We ran r²SCAN+SOC on an In-on-Pd substitution (In(Pd)) in PtPd3Al3Ge in R3 (1 out of 12) and found that its average DOS within approximately ±0.4 eV of the Fermi level is 0.293 states/eV per atom.
We ran r2SCAN meta-GGA on As substituting for Si in HfWSi in Pnma (1 in 8) and found that its average DOS within approximately ±0.4 eV of the Fermi level is 0.403 states/eV per atom.